Computed values

1. α-Al2O3 (space group #167), V_Al-C_Al associate, ground-state structure at each charge state q: DD-r2SCAN (remark: not checked against measurements) charge-state -2 relaxation volume, Fermi level pinned to the valence band edge 5.8 Å3, relaxation volume in charge state -2 with the Fermi level at the conduction band minimum -10.3 Å3, linear strain dependence of the formation energy under in-plane biaxial tension on (001), defect charge -2, Fermi level pinned at the valence band edge -174 meV/%, strain derivative of the defect formation energy under uniaxial tension along [100], charge state -2, Fermi level at the VBM -61 meV/%
2. amorphous In-Ga-Zn oxide (In:Ga:Zn = 1:3:2), In atom (bonded to 5 O; 2.63 Å from the defect) at interstitial H (charge +1; as a hydroxyl; nearest metals Ga at 2.4 Å, In at 2.6 Å, Ga at 2.7 Å, Zn at 2.9 Å and Ga at 3.2 Å): r²SCAN (remark: not checked against measurements; a learned potential made the glass; without the cell's charged background, about 0.2 eV higher per unit of positive charge; with the core hole its sign may differ) In 1s XPS binding energy shift (initial-state approximation) referenced to the mean of all In sites in the defect-free film 0.14 eV, initial-state ΔBE(In 1s) vs. the same atom without the defect 0.17 eV
3. TiN (space group Fm-3m), dissolved Sb, rich limits set by the pure elements or spontaneous vacancies, ignoring other compounds: r²SCAN (remark: this method missed its lab check) Q (V_Ti mechanism, equilibrium, Ti-rich, from the most stable site) 5.60 eV, equilibrium activation energy Q for diffusion via N vacancies in the Ti-rich limit, measured from its lowest-energy site 3.67 eV, equilibrium activation energy Q for diffusion via Ti vacancies in the N-rich limit, measured from its lowest-energy site 3.39 eV, Q (V_N mechanism, equilibrium, N-rich, from the most stable site) 10.32 eV
4. the reaction Rh(C2H4)(Cp)* → Rh(Cp)* + C2H4* on Rh(100): harmonic transition-state theory on RPBE//rev-vdW-DF2 (remark: a bond is so stretched that an adsorbate may be little more than its pieces; a pose with a barely broken bond is lower; the barrier may be far too high, as the path may not begin at the reactant's lowest pose) log10 kf(200 °C) in s⁻¹ 6.3, log10 kf(300 °C) in s⁻¹ 7.4, log10 kf(400 °C) in s⁻¹ 8.3
5. Al2Cu (space group #140), suspended (100)-oriented film, 1.1 nm in thickness,, ordered nitrogen adsorption at 3.5 atoms/nm² on the upper face of a slab of 11 atomic planes, each side ending in Al initially 1.09 Å from the Al plane beneath, conduction along [001] at 300 K: RPBE on rescaled r2SCAN geometries (remark: not checked against measurements; partly reconstructed from the ideal cut) ballistic electrical conductance per unit width with a rigid -0.2 eV shift of the Fermi level 9.22 G₀/nm, ballistic electrical conductance per unit width with a rigid -0.1 eV shift of the Fermi level 9.31 G₀/nm, ballistic electrical conductance per unit width with a rigid +0.1 eV shift of the Fermi level 8.11 G₀/nm, ballistic electrical conductance per unit width with a rigid +0.2 eV shift of the Fermi level 8.30 G₀/nm
6. surface-fluorinated monoclinic HfO2(-111) (F coverage: 18.3 atoms/nm²), ligand transfer F* + AlCl3 → Cl* + AlFCl2, which hands Cl to a top Hf atom (originally bonded to 5 F and 3 O), simulation cell with a 1.31 nm² cross-section parallel to the surface: RPBE//r2SCAN+rVV10 (remark: not checked against measurements; the starting site has a lower form; the surface is metastable, as it has a lower form) E(most strongly bound state found) − E(separated reactants) -0.15 eV
7. bare Ta(110), surface Ta atom (bonded to 10 Ta, and to C of the adsorbate; level with the adsorbate-free surface's top heavy atom) beside the adsorbed product of the step Et* → CH2=CH2* + H* (earlier: Et is adsorbed alone), coverage 0.81 per nm²: r2SCAN+rVV10 (remark: the product may have lower forms) length of the shortest tantalum–tantalum bond 2.79 Å, longest Ta-Ta bond distance 3.33 Å, distance from surface Ta to the bonded C atom of the adsorbate 2.43 Å
8. single Ta adatom on the Fe(100) surface: transition-state theory on RPBE (remark: the same calculation in r2SCAN+rVV10 missed its lab check on barriers; the prefactor is assumed, and may be tenfold off) site-exchange rate per path with a top-layer atom, 25 °C 19 s⁻¹, site-exchange rate per path with a top-layer atom, 100 °C 2900 s⁻¹, site-exchange rate per path with a top-layer atom, 250 °C 900000 s⁻¹, site-exchange rate per path with a top-layer atom, 400 °C 2.2e+07 s⁻¹
9. unterminated 4H-SiC(11-20) surface, surface C atom (bonded to H and 3 Si; level with the adsorbate-free surface's top heavy atom) beside reacted EtOH (split into C2H5O (on Si) and H (on C)), coverage = 0.93/nm2: r2SCAN+rVV10 (remark: other products may be lower) carbon–hydrogen bond length 1.09 Å, length of the shortest carbon–silicon bond 1.82 Å, C-Si bond length (max) 1.99 Å
10. cubic Y2O3 (space group Ia-3), N on O's site, charge +4, C1 symmetry, local vibrational mode: the 3rd highest of 3, mostly of atoms other than the defect's N: HSE06 at r2SCAN's lattice (remark: its lab check passed, but had no case like this) harmonic vibrational wavenumber 718 1/cm
11. Ge dangling bond (backed by three O) with added Cl near the interface of nitrided GeO2 on Ge(001), 5.1 Å into the a-GeO2 from interface 1: HSE06 (remark: one site in one model; shallow levels aren't counted; a lower structure may be missing) Fermi-level-independent charge state within the band gap of Ge 0.00 e
12. the N-terminated rock-salt TaN(111) / fcc Ir(111) junction, listed from the bottom up, matched at 3:4 surface cells, strained by up to 0.5%, each crystal's close-packed rows turned from the last one's by 30°: PBEsol + Landauer transport (remark: the same calculation in r2SCAN missed its lab check on sharp joins of pure metals; an idealized interface; a layer is distorted or partly rebuilt) RA 6.90 fΩ m², average electron backscattering probability at the interface for incidence from the lower TaN 92.0 %, mean electron reflectance for downward incidence from the upper Ir 93.0 %, area-normalized Landauer conductance 0.1341 ×10¹⁵ S/m²
13. indium zinc oxide (amorphous, 2 In per 1 Zn), In atom (bonded to 6 O; 3.70 Å from the defect) at interstitial H (charge -1; as H on metal; nearest metals In at 1.8 Å, In at 1.8 Å, In at 3.2 Å, In at 3.5 Å and In at 3.6 Å): r²SCAN (remark: not checked against measurements; a learned potential made the glass; usually not the lowest form at this charge; includes a lasting rearrangement of the glass; without the cell's charged background, about 0.2 eV higher per unit of positive charge; with the core hole its sign may differ) In 1s XPS binding energy shift (initial-state approximation) referenced to the mean of all In sites in the defect-free film -0.40 eV, initial-state ΔBE(In 1s) vs. the same atom without the defect 0.05 eV
14. bare hexagonal La2O3(0001), O atom (bonded to H and C, and to 2 La of the surface) of intact adsorbed HCOOH, coverage 0.83 per nm²: HSE06 ΔSCF on r2SCAN+rVV10 geometries (remark: its lab check passed, but had no case like this; the substrate's O line converged slowly; at best metastable, as a reacted form is lower; a bond of the surface opens; a little less sure, as it converged slowly) ΔEB(O 1s) relative to the substrate line 3.92 eV
15. AlN, Ti_Al-Hf_Al associate, charge 0, spin 1, about C1 symmetry, nucleus: N with 2 Al at 1.82 to 1.85 Å, 1 Hf at 2.02 Å and 1 Ti at 2.02 Å, 2.02 Å from the atom with the most spin: r2SCAN on HSE06 geometries (remark: in a test radical the isotropic part was over 25% off the all-electron value) isotropic part of the nitrogen-14 hyperfine tensor -0.33 MHz, ¹⁴N anisotropic hyperfine constant b (A∥ = a + 2b) -1.02 MHz
16. bare Ag(111) surface, ordered monolayer of the amine C12H27N (R-NH2 → RNH2*, R = dodecyl), 4.63 molecules per square nanometre, with 1 in the computational cell: rev-vdW-DF2 total number of gauche linkages in the tails 0 per cell, average number of bonds formed with the substrate 1 per molecule, molecule–substrate bond length d(N–Ag) 2.52 Å
17. gallium zinc oxide (amorphous, 5 Ga per 1 Zn), O atom (bonded to 2 Ga and 1 Zn at 1.80 to 1.95 Å), quenched, defect-free, sample ID 7: r2SCAN with semicore states (remark: such values missed their lab check; a learned potential made the glass) ¹⁷O quadrupole coupling constant (C_Q) 4.27 MHz
18. H3PO4-induced splitting of the Si–N bond in a water-solvated silicon nitride cluster (SiF3-N(SiH3)2), microsolvated by 4 extra waters, 1 mol/L etchant, associative route: LC-ωPBE-D3(BJ)/SMD//B3LYP-D4 (remark: this method missed its lab check; ωB97M-V's Si-N barriers are far below those from measured etch rates) largest free energy barrier at 25 °C measured from the reactants or any preceding minimum 30.0 kJ mol⁻¹, log10 of the per-bond transition state theory rate in s⁻¹ at 25 °C in 1 M etchant 7.5
19. amorphous InGaZnO4 of low density (5.53 g/cm³), O atom (bonded to 1 In, 1 Ga and 1 Zn; 2.77 Å from the defect) at an O vacancy with one H 3.2 Å away (charge -1; as H on metal; the missing O was bonded to 3 In and 1 Ga; the metals nearest to the vacant site are Zn at 1.4 Å, In at 1.8 Å, In at 2.3 Å, Ga at 3.0 Å and Ga at 3.5 Å): HSE06 on r2SCAN geometries (remark: such values missed their lab check; a learned potential made the glass; metals trap two of the electrons, and in HSE06 such forms are almost never as stable as charge +1; includes a lasting rearrangement of the glass; the sign means little, as η is near 1) ¹⁷O quadrupole coupling constant (C_Q) -5.34 MHz
20. α-quartz SiO2(10-10) with 7.6 vicinal silanols per nm², etch step (*O)Si(OH)3 + H2O(g) + H2O(g) → *OH + H2O(g) + Si(OH)4(g) (H2O breaking the last Si-O back bond, with a second H2O as the proton's relay; once the site has reacted with 2 H2O), 1.31 nm² cell: HSE06-D3(BJ)//r2SCAN+rVV10 with a ωB97M-V cluster correction (remark: r2SCAN+rVV10 missed its lab check on barriers; a better way to the gas may need less; a higher saddle may lie on the way; other bonds change too) overall Ea (max. rise from any state to a later one, incl. desorption) 2.27 eV
21. reaction Ni(iPr-amd)2* + H* → Ni(iPr-amd)* + HiPr-amd* on Ni/Si-terminated NiSi(111) precovered with 2.6 H per nm², 1.54 nm² cell, HiPr-amd: N,N'-diisopropylacetamidine, iPr-amd: N,N'-diisopropylacetamidinate: optB88-vdW//rev-vdW-DF2 (remark: the same calculation in rev-vdW-DF2 missed its lab check on clean surfaces' barriers; the layer rearranges into a higher form than its reference, and a lower one may exist; a lower path may have been missed) energy barrier measured from the isolated adsorbed reactants 0.73 eV
22. fluorite CaF2, Na_Ca-La_Ca associate, ground-state structure at each charge state q: HSE06 (remark: the supercell may bias an open shell's anisotropy; not checked against measurements) lowest principal value of the force dipole tensor at defect charge q = -1, Fermi level at the top of the valence band (positive when it dilates the crystal) 7.0 eV, P2 (principal elastic dipole components ordered P1 ≤ P2 ≤ P3, positive = expansive), q = -1, EF = E_VBM 8.9 eV, P1 in the -1 charge state for EF = Ev (elastic dipole principal values ordered P1 ≥ P2 ≥ P3, positive for dilatation of the crystal) 9.8 eV
23. the reactant complex of the gas-phase ligand exchange WH2Cl4 + AlH3 → WH3Cl3 + AlH2Cl, singlet: ωB97X-D3(BJ) aluminum–chlorine distance for the bond that the reaction forms 3.43 Å, Mayer bond order of the new Al–Cl bond made by the reaction 0.00
24. the reaction RuCl2(CO)3* → RuCl2(CO)2* + CO* on Ru/Si-terminated CsCl-type RuSi(110) precovered with 4.1 I per nm², 0.97 nm² cell: RPBE//rev-vdW-DF2 (remark: it binds differently on the clean surface) ETS(covered) − ETS(clean), both relative to the gas phase 3.37 eV
25. dissociation of adsorbed CH3CH2I into adsorbed CH3CHI and H on CO-precovered Ru(0001) (9.8 CO per nm²), 1.02 nm² of surface per periodic cell: rev-vdW-DF2 (remark: this method missed its lab check on clean surfaces' barriers; the clean surface's value is doubtful; further bonds break past the saddle) ETS(covered) − ETS(clean), both relative to the gas phase 1.08 eV
26. one adsorbed tin atom at a step with a triangular microfacet (B type) on the (111) surface of iridium: transition-state theory on r2SCAN+rVV10 (remark: this method missed its lab check on barriers; the program warned about an electronic state) k_terrace per path for hopping (T = 25 °C) 3.6e+09 s⁻¹, k_terrace per path for hopping (T = 100 °C) 1.2e+10 s⁻¹, k_terrace per path for hopping (T = 250 °C) 4.8e+10 s⁻¹
27. GaP (space group F-43m) doped with Se to 1.5×10²¹ cm⁻³ (6.25% substitution of P), neutral dopants arranged periodically, fixed undoped r2SCAN cell, without spin-orbit interaction: TASK on r2SCAN geometries (remark: not checked against measurements) electron–dopant scattering potential (rms matrix element × cell volume) for states 1.15 Å⁻¹ apart and 0.03 eV from the band edge 100 eV Å³
28. N on O's site near the interface of amorphous SiO2 on amorphous InGaZnO4 (model 2), 1.5 Å into the amorphous InGaZnO4 from interface 1: r²SCAN (remark: one site in one model; the glass itself may hold the carrier; the defect moves or rebonds away from this site; includes a wider rearrangement of the stack; a lower state of another sort isn't counted; an unsure charge correction; the same calculation in HSE06 missed its lab check) (+5/+4) charge transition level above the VBM of amorphous InGaZnO4 0.71 eV
29. ZrO2 (polar orthorhombic Pca2₁) doped with Sr on 6.25% of the cation sublattice and charge-balanced by vacancies on 3.12% of O sites, lattice-matched to the polar phase's (111) plane under -2% biaxial strain, own minimum-energy orientation, cation disorder from a single Zr30Sr2O62 SQS: LDA (remark: not checked against measurements) total energy difference with respect to the Pca2_1 ferroelectric film 0.0 meV per formula unit
30. polar Pca2₁ phase of Hf0.5Zr0.5O2 with 3.12 cat.% Al and H on 1.56% of anion sites, 0 GPa, Zr16Hf15AlO63H quasirandom supercell, single configuration, single domain, 1-axis on the long axis, 3-axis on the polarization vector as defined from cubic fluorite: r²SCAN (remark: not checked against measurements) elastic modulus C11 356 GPa, elastic modulus C22 392 GPa, elastic modulus C33 384 GPa, elastic modulus C23 128 GPa, elastic modulus C13 103 GPa, elastic modulus C12 136 GPa
31. baddeleyite (ZrO2), Ag_Zr center, spin-polarized, total moment 0 μB at charge state +1 and 1 μB at charge state 0: HISS (remark: the same atoms are lower as another defect; the spin is unsure; one charge is never the lowest (negative U); one vibration describes it poorly; from an extrapolated curve; such values missed their lab check) Huang–Rhys factor on the q = +1 potential energy surface, starting from the q = 0 structure 46
32. indium gallium oxide (amorphous, 1 In per 2 Ga), O atom (bonded to 2 In and 1 Ga; 2.57 Å from the defect) at an O vacancy holding one H (charge +1; as H on metal; the missing O was bonded to 1 In and 3 Ga; nearest metals Ga at 1.9 Å, Ga at 1.9 Å, Ga at 2.2 Å, In at 2.3 Å and Ga at 3.4 Å): HSE06 on r2SCAN geometries (remark: such values missed their lab check; a learned potential made the glass) ¹⁷O quadrupole coupling constant (C_Q) -4.17 MHz